Simulation summary

ZrPtNiSi2 (I-4m2)
functional: MACE-MPA-0 (machine-learned potential)
bulk modulus: 178 GPa

CaPt2 (Fd-3m), on the lattice of CaAl2
functional: DFT (PBEsol)
bulk modulus: 73 GPa

bcc Mo
functional: DFT (PBE)
bulk modulus: 263 GPa
experiment: bulk modulus 272.5 GPa (bcc)

wurtzite CdSe (P63mc)
functional: PBE+D3(BJ)
bulk modulus: 51 GPa
experiment: bulk modulus 53 GPa